Calculated properties

amorphous InGaZnO_x (In/Ga/Zn molar ratio 2/1/3), Zn atom (bonded to 4 O; 2.33 Å from the defect) at interstitial H (charge -1; as a hydroxyl; nearest metals Zn at 2.3 Å, Zn at 2.3 Å, Zn at 2.5 Å, Zn at 2.6 Å and Zn at 2.8 Å); r²SCAN (remark: such values missed their lab check; a learned potential made the glass; metals trap two of the electrons, and in HSE06 such forms are almost never as stable as charge +1; includes a lasting rearrangement of the glass); C_Q(⁶⁷Zn) -29.0 MHz; electric field gradient asymmetry parameter 0.25
tungsten carbide (P-6m2, hexagonal), WC prototype, tensile loading in the [2-1-10] direction at fixed hydrostatic pressure P = 4 GPa, other stresses relaxed, stress and strain referenced to equilibrium at P; RPBE; true stress at 15% tensile strain 55.7 GPa; true stress at 17.5% tensile strain 59.7 GPa; true stress at 20% tensile strain 62.5 GPa; true stress at 22.5% tensile strain 63.6 GPa; true stress at 25% tensile strain 63.6 GPa; true stress at 27.5% tensile strain 62.9 GPa
a-HfO2 on a-SiO2, O atom (bonded to 4 Hf at 2.06 to 2.65 Å; 2.5 Å from the defect's centre; 5.2 Å into the amorphous HfO2 from the interface) at interstitial H (charge +1; 4.0 Å into the amorphous HfO2 from the interface) in a stack; r2SCAN ΔSCF on HSE06 geometries (remark: atoms' shifts narrowly missed their lab check; one small model of the interface; includes a wider rearrangement of the stack); O 1s core-level shift with respect to the mean binding energy in the interior of a-HfO2 without the defect -0.24 eV
WSi2 (C11b) (211) twin boundary with Mg on Si sites, 0.85 nm² per solute atom; RPBE (remark: not checked against measurements); min E_seg vs. substitutional solute in bulk WSi2 (E_seg < 0: segregation favored) -1.04 eV
reaction Rh(hfac)(CO)2* → Rh(CO)2* + hfac* on Rh(111) precovered with 15.9 Zn per nm², 1.57 nm² cell, hfac: hexafluoroacetylacetonate; RPBE//rev-vdW-DF2 (remark: the reactant is unbound in this method, so this means little); Ea from the adsorbed reactant 0.54 eV
amorphous In-Ga-O with In:Ga = 1:2, O atom (bonded to 1 In and 2 Ga; 2.66 Å from the defect) at an O vacancy holding one H (charge -1; as H on metal; the missing O was bonded to 3 Ga; nearest metals Ga at 1.6 Å, Ga at 2.1 Å, Ga at 2.9 Å, In at 3.1 Å and In at 3.4 Å); r²SCAN (remark: such values missed their lab check; a learned potential made the glass; metals trap two of the electrons, and in HSE06 such forms are almost never as stable as charge +1; includes a lasting rearrangement of the glass); C_Q (e²qQ/h) of ¹⁷O 4.50 MHz; electric field gradient asymmetry parameter 0.78
4H-silicon carbide, substitutional Al on the Si site paired with substitutional Be on the Si site, 4H polytype, charge -1, spin 1, on the hexagonal site of Si and the hexagonal site of Si, about C1 symmetry, nucleus: C with 3 Si at 1.86 to 1.88 Å and 1 Be at 1.90 Å, 3.2 Å from the atom with the most spin; PBEsol on HSE06 geometries (remark: the ground state is unsure); isotropic ¹³C hyperfine coupling constant 18.3 MHz; anisotropic ¹³C HFC A_aniso (A∥ = A_iso + 2A_aniso) 9.28 MHz; Voronoi spin population of the atom 0.222 electrons
amorphous In-Ga-O with In:Ga = 3:1, O atom (neighbours Ga at 1.82 Å (which has 4 O), Ga at 1.84 Å (5 O), In at 2.14 Å (6 O)), pristine, quenched model 7, 1 eV broadening, energies calibrated against the measured ZnO peak; r2SCAN with half a core hole (remark: not checked against measurements; a learned potential made the glass); O K-edge absorption cross section at the 1st of 2 peaks 1.44 Mb; absolute height of the 2nd of 2 peaks in the oxygen K-edge absorption spectrum 0.80 Mb